* Al<sub>2</sub>AsIn<sub>2</sub>P<sub>3</sub> [R3m, no. 160], +2% uniaxial strain along [0001]: PET-OMat-S+D3(BJ) (machine-learned potential) volume 23.6 Å³/atom
* Y6Ge2Te3Se [C2]: SevenNet-l3i5 (machine-learned potential) energy of formation -1.37 eV/atom
* NbTa [Cmmm, no. 65]: DFT (PBEsol) volume 17.6 Å³/atom
* La<sub>2</sub>SeSn [R-3m, no. 166]: PET-OMat-S (machine-learned potential) (remark: without LO-TO splitting) top optical phonon 141 cm-1
* SbYZr [P4/nmm, no. 129]: r2SCAN+SOC volume 25.5 Å³/atom
* ZnCd2C3N6 [C2/m], +1% biaxial strain in the (010) plane: HSE06+BSE refractive index at 589 nm with excitons 2.183
* AlScZr [P4/nmm, no. 129]: DFT (PBEsol) (remark: without LO-TO splitting) top optical phonon 288 cm-1
* Hg<sub>2</sub>Mg<sub>2</sub>S<sub>3</sub>Se [Pmm2, no. 25], on the lattice of Cd2Mg2S3Se: HSE06 hybrid DFT calculated band gap 1.77 eV
* Cs<sub>2</sub>HgSe [Fm-3m, no. 225]: HSE06 hybrid DFT calculated smallest direct gap 2.610 eV
* Mg4CdS5 [R3m]: r2SCAN meta-GGA calculated band gap 2.85 eV
* CCo<sub>2</sub> [Pnnm, no. 58], -2.4% uniaxial strain along [100]: DFT-LDA density of states within about 0.2 eV of the Fermi level 0.888 states/eV per atom
* PtS<sub>2</sub>Se<sub>2</sub>Sn [P-3m1, no. 164], -2% biaxial strain in the (0001) plane: rVV10 volume 22.7 Å³/atom